Simulation summary

- manganese ditelluride (MnTe$_2$) in Cmcm, neutral point defect C$_\text{i}$, 24-atom supercell, Mn-rich conditions: HSE06 (remark: doubtful: it includes the strain energy of another functional's geometry) formation energy 3.79 eV
- molybdenum digermanide (MoGe$_2$) in P6$_2$22, (0001) surface plane, film thickness 6.7 Å: PBEsol surface energy 1.74 J/m2
- Mn2FeAl in F-43m: PBEsol (remark: doubtful: a reported test of magnetic order or of stability may not show what is said of it) largest spin moment on one atom 2.290 μB
- thorium nitride fluoride (ThNF) in R-3m, (10-10) surface plane, film thickness 6.9 Å: r2SCAN+SOC ionization energy 4.17 eV